Simulation summary

Q: What does DFT-r2SCAN give for La2 O1 in P6_3mc?
A: The V/N is 26.0 Å3/atom.

Task: estimate the PET-OMat-S (machine-learned potential) result for As2 Bi6 La3 Sb1 in C2/m (-1% biaxial strain in the (010) plane) (remark: doubtful: it relaxed to a cell whose proportions differ from the given one's by over 8%).
Answer: V/N 29.4 Å3/atom